DFT results

According to r²SCAN+rVV10, rhombohedral Y2Rh3Ga (R-3m) has a net magnetic moment μ of 0.00 μB/atom.
At the r2SCAN meta-GGA level, monoclinic bismuth tantalate (BiTaO4) (C2/c) shows a net magnetic moment μ of 0.00 μB/atom.
At the r2SCAN meta-GGA level, L21 Pd2MnSn shows a net magnetic moment μ of 1.09 μB/atom. When Pd2MnSn (Fm-3m) is measured, the saturation moment per atom is 1.06 μB (L21, spontaneous magnetisation at 4.2 or 5 K).
At the r2SCAN meta-GGA level, KCdGeF7 (C2) shows a net magnetic moment μ of 0.00 μB/atom.
At the r²SCAN+U+rVV10 level, orthorhombic chromium oxybromide (CrOBr) (Pmmn) (remark: the magnetic order is undecided) shows a net magnetic moment μ of 1.00 μB/atom.
At the r2SCAN meta-GGA level, rock-salt cesium fluoride (Fm-3m) shows a net magnetic moment μ of 0.00 μB/atom.
At the r2SCAN meta-GGA level, tetragonal SrCu2Ga2 (I4/mmm) shows a net magnetic moment μ of 0.00 μB/atom.
According to r²SCAN+rVV10, monoclinic Cd3In2Te6 (Cm) has a net magnetic moment μ of 0.00 μB/atom.
At the DFT (PBEsol) level, cubic V14OsSb (Pm-3m) shows a net magnetic moment μ of 0.00 μB/atom.
At the r²SCAN+rVV10 level, monoclinic Sb3S4Cl (P2_1/m) shows a net magnetic moment μ of 0.00 μB/atom.
According to DFT-LDA, tetragonal YIrC (P4_2/mmc) has a net magnetic moment μ of 0.00 μB/atom.
At the r2SCAN meta-GGA level, SnSbSeF3 (P1) shows a net magnetic moment μ of 0.00 μB/atom.